Calculated properties

We ran r2SCAN on MgIn5 (P-6m2) and found that its zz component of the Mg electric-field-gradient tensor in its principal axis system is -0.03 ×10²¹ V/m².
When NiRh2Te4 (Fd-3m) is calculated with r2SCAN, the zz component of the Ni electric-field-gradient tensor in its principal axis system is 0.00 ×10²¹ V/m², the zz component of the Rh electric-field-gradient tensor in its principal axis system is -2.74 ×10²¹ V/m², the (V_xx − V_yy)/V_zz at the Rh site is 0.00, the zz component of the Te electric-field-gradient tensor in its principal axis system is -7.89 ×10²¹ V/m² and the (V_xx − V_yy)/V_zz at the Te site is 0.00.